DFT results

Ru2MoW3 (space group No. 123) | TM | DOS within ~0.2 eV of E_F: 1.166 states/eV per atom
Ti4CN3 (space group No. 139) | DFT (LDA) | DOS within ~0.2 eV of E_F: 0.337 states/eV per atom
WP2 (space group No. 71) | vdW-DF | DOS within ~0.2 eV of E_F: 0.519 states/eV per atom
GaCuRhCa2 (space group No. 44) | HISS | DOS within ~0.2 eV of E_F: 0.349 states/eV per atom | arithmetic mean of the Voigt and Reuss shear moduli: 27.60 GPa | isotropic Young's modulus in the Voigt–Reuss–Hill (VRH) scheme: 71.61 GPa | polycrystalline Poisson's ratio ν (Hill average): 0.297 | polycrystalline longitudinal elastic wave velocity v_l: 4.380 km/s | transverse acoustic velocity v_T in polycrystalline form: 2.352 km/s
LuCuSn (space group P63mc) | DFT (LDA) | DOS within ~0.2 eV of E_F: 0.151 states/eV per atom
ScCd2Ge (space group No. 123), at the lattice parameters of Mg2ScGe | rVV10 | DOS within ~0.2 eV of E_F: 0.381 states/eV per atom
CoScSi (space group No. 129), at the lattice parameters of LuCoSi | DFT-PBEsol | DOS within ~0.2 eV of E_F: 0.712 states/eV per atom
GaZn2AgBa (space group No. 44) | DFT-r2SCAN | DOS within ~0.2 eV of E_F: 0.425 states/eV per atom
InRhIrTi (space group No. 119) | HSE12 | DOS within ~0.2 eV of E_F: 0.209 states/eV per atom | mean Fermi speed: 8.564 10⁵ m/s
B2 InRh, (110)-plane biaxial strain: -1.6% | DFT-PBEsol | DOS within ~0.2 eV of E_F: 0.561 states/eV per atom | mean Fermi speed: 4.197 10⁵ m/s | strain energy: 6.956 meV/atom | average of the two in-plane principal stresses (tension taken as positive): -4.632 GPa
TaMo2Si2C5 (space group P3m1) | DFT (LDA) | DOS within ~0.2 eV of E_F: 0.416 states/eV per atom
orthorhombic CrB, applied [001]–[010] shear of +1.5% | DFT-HSE06 | DOS within ~0.2 eV of E_F: 0.411 states/eV per atom | mean Fermi speed: 4.959 10⁵ m/s | strain energy: 1.432 meV/atom | τ_shear: 3.768 GPa